[PBEsol] Fe1 S8 Ti4 (F-43m, #216): theoretical density = 3.557 g/cm3, mean nearest-neighbor separation = 2.312 Å, cell parameter a = 9.798 Å, mean distance between the titanium site and the 6 closest atoms = 2.425 Å
[PBE] O6 Pb1 Sr1 Ti2 (P4mm, #99): theoretical density = 6.398 g/cm3, mean nearest-neighbor separation = 2.048 Å, cell parameter a = 3.928 Å, mean distance between the lead site and the 12 closest atoms = 2.844 Å
[PBEsol] As1 Au3 Ca3 P1 Sb1 (P-6, #174): theoretical density = 8.280 g/cm3, mean nearest-neighbor separation = 2.734 Å, cell parameter a = 7.120 Å, lattice parameter c = 4.289 Å, mean distance between the gold site and the 12 closest atoms = 3.096 Å
[PBE] C2 Nb1 Si1 (P3m1, #156): theoretical density = 4.851 g/cm3, mean nearest-neighbor separation = 1.973 Å, cell parameter a = 3.233 Å, lattice parameter c = 10.96 Å, mean distance between the niobium site and the 4 closest atoms = 2.076 Å
[r²SCAN] Bi4 Cd3 Nb2 (P-43m, #215): theoretical density = 7.976 g/cm3, mean nearest-neighbor separation = 2.811 Å, cell parameter a = 6.565 Å, mean distance between the bismuth site and the 5 closest atoms = 2.863 Å
[r²SCAN] SrAlP (P4/nmm): theoretical density = 2.963 g/cm3, mean nearest-neighbor separation = 2.511 Å, cell parameter a = 4.291 Å, lattice parameter c = 8.863 Å, average first-shell bond length around the Al site = 2.249 Å
[LDA] B1 La1 Ti3 (Pm-3m, #221): theoretical density = 5.714 g/cm3, mean nearest-neighbor separation = 2.383 Å, cell parameter a = 4.401 Å, mean distance between the titanium site and the 2 closest atoms = 2.201 Å
[PBE] Bi1 Hg1 P1 Ru1 (R3m, #160): theoretical density = 10.09 g/cm3, mean nearest-neighbor separation = 2.642 Å, cell parameter a = 3.615 Å, lattice parameter c = 23.63 Å, mean distance between the mercury site and the 13 closest atoms = 3.368 Å
[rev-vdW-DF2] Ge2 In1 Sb1 Te5 (P3m1, #156): theoretical density = 6.361 g/cm3, mean nearest-neighbor separation = 2.969 Å, cell parameter a = 4.271 Å, lattice parameter c = 16.85 Å, mean distance between the indium site and the 6 closest atoms = 3.029 Å; vs measured: Ge2 In1 Sb1 Te5 (trigonal, P-3m1): density 6.4356 g/cm³ (X-ray density from lattice parameters)
[PBEsol] Ni1 Pd1 Si2 (P21, #4): theoretical density = 7.281 g/cm3, mean nearest-neighbor separation = 2.399 Å, cell parameter a = 4.482 Å, unit cell dimension b = 4.848 Å, lattice parameter c = 4.649 Å, β angle of the conventional unit cell = 92.42 deg
[PBEsol] CaSnF6 (R-3): theoretical density = 3.230 g/cm3, mean nearest-neighbor separation = 2.008 Å, cell parameter a = 5.757 Å, lattice parameter c = 14.66 Å, mean distance between the calcium site and the 6 closest atoms = 2.243 Å
[PBE] In1 O3 Sc1 (I4/mcm, #140): theoretical density = 5.274 g/cm3, mean nearest-neighbor separation = 2.124 Å, cell parameter a = 5.791 Å, lattice parameter c = 7.803 Å, mean distance between the indium site and the 6 closest atoms = 2.125 Å